CdAlCl4 (space group P-1) by hybrid DFT (HSE06) → ε_inf 2.99, index of refraction 1.73, optical anisotropy Δn 0.047, sub-bandgap reflectance 0.071, electronic dipole polarizability 15.2 Å³ per formula unit
CaTiN2 (space group Pmmn), conduction-band electrons by HSE06+SOC → Seebeck coefficient S at T = 600 K and doping concentration 1e+18 cm⁻³ -539 μV/K, Seebeck coefficient S at T = 600 K and doping concentration 1e+19 cm⁻³ -340 μV/K, Seebeck coefficient S at T = 600 K and doping concentration 1e+20 cm⁻³ -145 μV/K
Ca2GaRhO5 (space group Cmc21), at 600 K by DFT (r2SCAN) → phonon frequency below which 50% of the heat is carried 90 cm^-1, phonon frequency below which 90% of the heat is carried 264 cm^-1
GdVO4 (space group P4/nbm), at 300 K by DFT (r2SCAN) → cubic-to-harmonic force ratio in percent at classical thermal displacements 15, 100 × τ_4ph⁻¹/τ_total⁻¹ for heat-carrying modes 3, coherence contribution to lattice thermal conductivity in percent 5
Pt3Ga7 (space group Im-3m), holes in the valence band by r²SCAN+SOC (remark: The undoped crystal's own electrons and holes change the coefficient by 10 μV/K or more up to 10²¹ per cm³ at 300 K, up to 10²¹ at 600 K and up to 10²¹ at 900 K, and the second set's often at heavier doping and lower temperature too. Those values, of which some even have their sign reversed, hang on the overlap, and on giving electrons and holes the same relaxation time. HSE06 gives these bands no gap) → Seebeck coefficient S at T = 900 K and doping concentration 1e+18 cm⁻³ -1 μV/K, Seebeck coefficient S at T = 900 K and doping concentration 1e+19 cm⁻³ -1 μV/K, Seebeck coefficient S at T = 900 K and doping concentration 1e+20 cm⁻³ -1 μV/K, Seebeck coefficient S at T = 900 K and doping concentration 1e+21 cm⁻³ -4 μV/K
MgTiN2 (space group R-3m) by DFT (r2SCAN) (remark: has imaginary modes) → frequency of the most unstable phonon mode -99 cm^-1, ω_max 722 cm^-1, frequency of the uppermost LO branch as q → 0 710 cm^-1
ZnSnAs2 (space group P-4m2), holes in the valence band by HSE06+SOC → highest power factor normalised by the relaxation time at 300 K 6.9 ×10¹⁰ W/(m K² s), highest power factor normalised by the relaxation time at 600 K 25 ×10¹⁰ W/(m K² s), highest power factor normalised by the relaxation time at 900 K 52 ×10¹⁰ W/(m K² s)
KSn2(PO4)3 (space group R-3c) by DFT (r2SCAN) (remark: has imaginary modes) → frequency of the most unstable phonon mode -82 cm^-1, ω_max 1233 cm^-1, frequency of the uppermost LO branch as q → 0 1233 cm^-1
LaAs2P3 (space group P21/m), at 300 K by DFT (r2SCAN) → cubic-to-harmonic force ratio in percent at classical thermal displacements 18, 100 × τ_4ph⁻¹/τ_total⁻¹ for heat-carrying modes 23, coherence contribution to lattice thermal conductivity in percent 5
Cu2CdSiTe2Se2 (space group Fmm2) by HSE06+SOC → a-axis electrical conductivity per relaxation time σ/τ of the undoped material at 600 K 0.00013 ×10¹⁸ per Ω m s, a-axis electrical conductivity per relaxation time σ/τ of the undoped material at 900 K 0.0098 ×10¹⁸ per Ω m s, intrinsic σ/τ along b at 600 K 7e-05 ×10¹⁸ per Ω m s, intrinsic σ/τ along b at 900 K 0.0048 ×10¹⁸ per Ω m s, undoped electrical conductivity over relaxation time along the c axis at 600 K 8.2e-05 ×10¹⁸ per Ω m s, undoped electrical conductivity over relaxation time along the c axis at 900 K 0.0056 ×10¹⁸ per Ω m s
Li2TeO4 (space group P4122) by DFT (r2SCAN) → wavenumber of the most intense infrared band 397 cm^-1, intensity of the strongest IR band 516 km/mol, sum of infrared (IR) band intensities 3746 km/mol, maximum polar-mode LO frequency ωLO 820 cm^-1
Sr2LaTaO6 (space group P21/c) by DFT (r2SCAN) → maximum polar-mode LO frequency ωLO 666 cm^-1